Computed values

Q: What does DFT-PBEsol give for AgLi2Sb (space group Fm-3m)?
A: The formation energy per atom is -0.43 eV per atom.

Task: estimate the DFT (LDA) result for In2Ga3AlP6 (space group Cm) (remark: doubtful: it includes the strain energy of another functional's geometry).
Answer: formation energy per atom -0.13 eV per atom

Q: What does PET-OMat-S (machine-learned potential) give for Ga4As3 (space group R-3m)?
A: The formation energy per atom is -0.01 eV per atom.

Q: What does SevenNet-l3i5 (machine-learned potential) give for BaSrTi2O6 (space group P4mm)?
A: The formation energy per atom is -3.12 eV per atom.

Q: What does DFT-PBEsol give for CuGaF4 (space group R-3m)?
A: The formation energy per atom is -1.82 eV per atom.

Q: What does DFT-PBE give for CsLaIrO4 (space group I4mm)?
A: The formation energy per atom is -1.62 eV per atom.

Q: What does PET-OMat-S (machine-learned potential) give for IrRhAl2 (space group P4/mmm)?
A: The formation energy per atom is -1.02 eV per atom.

Task: estimate the DFT-PBE result for hexagonal TiB2.
Answer: formation energy per atom -1.06 eV per atom
As measured, it has a formation enthalpy of -323.84 kJ/mol, or -1.1188 eV/atom (AlB2 type, 298 K).